DFT results

We ran N12 on monoclinic TaAsP in Cm and found that its mean atomic volume is 16.0 Å3/atom.